Calculated properties

Task: estimate the r2SCAN+rVV10 result for the reaction F(g) → F(surface) on initially bare Au(100), after adsorbing 3.0 F per nm² (1.34 nm² cell) (remark: this method missed its lab check).
Answer: avg. reaction energy, zero to current coverage -3.13 eV